Calculated properties

At the PET-OMat-S (machine-learned potential) level, Hf3Zr2Ti2N7 [C2/m] shows a formation energy from the elements of -1.78 eV/atom. At the HSE06 level, Ba3SrSe3Te [Immm] shows a formation energy from the elements of -2.19 eV/atom. According to PBEsol, Cs2AgAuCl2F4 [Fmmm] has a formation energy from the elements of -1.54 eV/atom. According to r2SCAN, Al5Se8 [F-43m] has a formation energy from the elements of -0.89 eV/atom. According to LDA, K2IrBr6 (potassium hexabromoiridate) [C2/m] (remark: doubtful: it includes the strain energy of another functional's geometry) has a formation energy from the elements of -1.33 eV/atom. At the PBEsol level, AgBiSTe [P4/nmm] shows a formation energy from the elements of -0.16 eV/atom. According to PET-OMat-S+D3(BJ) (machine-learned potential), Ga3AlP3As [Pmm2] has a formation energy from the elements of -0.40 eV/atom. According to HSE06, IrPdGe2 [Pmn21] has a formation energy from the elements of -0.55 eV/atom. At the r2SCAN level, PdZn5 [Amm2] shows a formation energy from the elements of -0.22 eV/atom. According to r2SCAN, CaZn2Al2 [I4/mmm] has a formation energy from the elements of -0.34 eV/atom. At the PBEsol level, BaZnO2 (barium zinc oxide) [Pna21] shows a formation energy from the elements of -2.03 eV/atom. At the HSE06 level, CaHgBr2 [R-3m] (remark: doubtful: it includes the strain energy of another functional's geometry) shows a formation energy from the elements of -1.66 eV/atom. At the MS2 level, Cd2HgSe2Te [Imm2] (remark: doubtful: it includes the strain energy of another functional's geometry) shows a formation energy from the elements of -0.40 eV/atom. At the rev-vdW-DF2 level, Ta2RuNi5 [Cmmm] (remark: doubtful: it includes the strain energy of another functional's geometry) shows a formation energy from the elements of -0.34 eV/atom. At the rSCAN level, V14PdIr [Pm-3m] (remark: doubtful: it includes the strain energy of another functional's geometry) shows a formation energy from the elements of -0.19 eV/atom. At the HSE06 level, Y10FeNiTe8 [P4/m] shows a formation energy from the elements of -1.20 eV/atom. According to r2SCAN+D3(BJ)-ATM, MgCu5 [C2/m] (remark: doubtful: it includes the strain energy of another functional's geometry) has a formation energy from the elements of -0.02 eV/atom. According to SevenNet-0 (machine-learned potential), CoNi3Cu6 [C2] has a formation energy from the elements of 0.04 eV/atom. At the r2SCAN level, Sr8AsP5 [I-4] shows a formation energy from the elements of -1.24 eV/atom. At the r2SCAN+rVV10 level, Ga2AlP3 [C222] (remark: doubtful: it includes the strain energy of another functional's geometry) shows a formation energy from the elements of -0.58 eV/atom. At the r2SCAN+SOC level, WRh5 [Amm2] shows a formation energy from the elements of -0.13 eV/atom. According to HSE06, AgCuCdSiTe4 [I-4] has a formation energy from the elements of -0.30 eV/atom. At the SG4 level, Y6GaSb2 [P-62m] (remark: doubtful: it includes the strain energy of another functional's geometry) shows a formation energy from the elements of -0.74 eV/atom. According to HSE06, Mn2Au3Al [P4mm] (remark: doubtful: it includes the strain energy of another functional's geometry) has a formation energy from the elements of -0.35 eV/atom. According to PET-OMAD-S (machine-learned potential), RuB [Immm] has a formation energy from the elements of -0.34 eV/atom. At the LDA level, BaIr8P4 [I4/m] (remark: doubtful: it includes the strain energy of another functional's geometry) shows a formation energy from the elements of -0.51 eV/atom. At the r2SCAN level, MgHg4STeSe3 [Pm] shows a formation energy from the elements of -0.42 eV/atom. According to HSE06, Ta4W5 [P-3m1] (remark: doubtful: it includes the strain energy of another functional's geometry) has a formation energy from the elements of -0.11 eV/atom. According to r2SCAN-L, Y4NiPd2PtAs4 [Pm] (remark: doubtful: it includes the strain energy of another functional's geometry) has a formation energy from the elements of -1.17 eV/atom. At the SCAN level, SbPS4 (antimony thiophosphate) [C2221] (remark: doubtful: it includes the strain energy of another functional's geometry) shows a formation energy from the elements of -0.25 eV/atom. According to PET-MAD-S 1.6 (machine-learned potential), Y2Au2Zn3 [C2/m] has a formation energy from the elements of -0.65 eV/atom. At the SCAN level, BaCa3Zn2N2Sb2 [Pm] (remark: doubtful: it includes the strain energy of another functional's geometry) shows a formation energy from the elements of -0.89 eV/atom.